Computed values

| Formula | Case | Theory | Remark | Segregation energy from a substitutional site in bulk NiSi (negative if bound) [eV] |
|---|---|---|---|---|
| Co on the Ni site at the (110) twin boundary in MnP-type NiSi | substituting for Ni 2.7 Å from the boundary plane, one solute atom per 0.68 nm² | r2SCAN meta-GGA | not checked against measurements | 0.05 |